DFT results

Nb_Mo–H_ad complex in free-standing monolayer 2H-MoS$_2$ | dielectric-dependent range-separated hybrid r2SCAN (remark: depends on the cell's size; the same atoms are lower as another defect; such values missed their lab check) | transition level above valence band (+1/0) 0.10 eV | transition level below conduction band (+1/0) 2.65 eV | transition level relative to the vacuum level (+1/0) -6.56 eV
monoclinic ZrO2 (P21/c), Cu on Zr's site, in its lowest form at each charge | DD-r2SCAN (remark: not checked against measurements) | transition level above valence band (-2/-3) 4.78 eV | pressure coefficient of the transition level's height above the valence band (-2/-3) 41 meV/GPa | pressure coefficient of the transition level's depth below the conduction band (-2/-3) -39 meV/GPa
zinc blende AlP (F$\bar{4}$3m), Mo interstitial defect | DD-RSH-CAM (remark: a lower state may be missing; less sure for a partly filled d or f shell; a charge may not be stable; this method missed its lab check) | transition level above valence band (+3/+2) 0.15 eV | transition level below conduction band (+3/+2) 2.34 eV
3C-SiC (F$\bar{4}$3m), Co on the Si site | HSE (remark: less sure for a partly filled d or f shell; a charge may not be stable; this method missed its lab check) | transition level above valence band (-1/-2) 1.94 eV | transition level below conduction band (-1/-2) 0.29 eV
Re on Hf's site beside a vacancy of S in free-standing monolayer 1T-HfS2 | dielectric-dependent range-separated hybrid r2SCAN (remark: such values missed their lab check) | transition level above valence band (+2/+1) 1.39 eV | transition level below conduction band (+2/+1) 1.67 eV | transition level relative to the vacuum level (+2/+1) -6.11 eV | transition level above valence band (+1/0) 1.73 eV | transition level below conduction band (+1/0) 1.32 eV | transition level relative to the vacuum level (+1/0) -5.76 eV
substitutional oxygen on the inner nitrogen sublattice of a free-standing MoSi$_2$N$_4$ monolayer | r2SCAN+rVV10 (remark: depends on the cell's size; the carrier is lower when delocalised; such values missed their lab check) | transition level above valence band (0/-1) 2.31 eV | transition level below conduction band (0/-1) -0.40 eV | transition level relative to the vacuum level (0/-1) -3.17 eV
hexagonal GeO$_2$, Mo interstitial defect | r2SCAN with HSE06 band edges (remark: a lower state may be missing; less sure for a partly filled d or f shell; the host's gap may be too narrow) | transition level above valence band (+1/0) 4.03 eV | transition level below conduction band (+1/0) 1.46 eV | transition level above valence band (0/-1) 4.60 eV | transition level below conduction band (0/-1) 0.89 eV | transition level above valence band (-1/-2) 5.12 eV | transition level below conduction band (-1/-2) 0.36 eV
N_O defect in amorphous InGaZnO$_4$ with a low mass density of 5.53 g cm⁻³, O site with Ga–O = 1.90 Å, Zn–O = 2.02, 2.12 Å and In–O = 2.11 Å before defect formation | r²SCAN (remark: a learned potential made the glass; not checked against measurements, and a related check on crystals missed; one site in one model) | transition level above valence band (+1/-1) 0.77 eV
interstitial of W within the atomic layer of unsupported monolayer 2H-WSSe (Janus) | r2SCAN+rVV10 + spin-orbit coupling (remark: the same atoms are lower as another defect; such values missed their lab check) | transition level above valence band (+1/0) -0.12 eV | transition level below conduction band (+1/0) 1.70 eV | transition level relative to the vacuum level (+1/0) -5.55 eV
c-BN, As interstitial defect | r2SCAN with HSE06 band edges (remark: a lower state may be missing; not converged with the cell's size; an unsure finite-size correction; the host's gap may be too narrow; the guest may have taken a host atom's site) | transition level above valence band (+3/+1) 1.61 eV | transition level below conduction band (+3/+1) 4.18 eV
wurtzite ZnO, As on the O site | HSE (remark: the host's gap may be too narrow; not checked against measurements) | transition level above valence band (+3/+1) 1.16 eV | transition level below conduction band (+3/+1) 1.39 eV | transition level above valence band (+1/0) 1.32 eV | transition level below conduction band (+1/0) 1.22 eV | transition level above valence band (0/-1) 1.92 eV | transition level below conduction band (0/-1) 0.62 eV; vs lab value: ZnO (P63mc): defect level above the valence band = 0.18 eV (for As, acceptor, activation energy), defect level above the valence band = 164 meV (for As, As-related acceptor, deeper of two, photoluminescence)
wurtzite CdSe (P63mc), Cu on Cd's site | DD-RSH-CAM (remark: spin-orbit coupling matters here, and is left out; less sure for a partly filled d or f shell; this method missed its lab check) | transition level above valence band (0/-1) 1.67 eV | transition level below conduction band (0/-1) 0.44 eV; vs lab value: CdSe (P63mc): defect level above the valence band = 0.64 eV (for Cu, acceptor, Cd site), defect level above the valence band = 0.64 eV (for Cu, acceptor, on Cd site)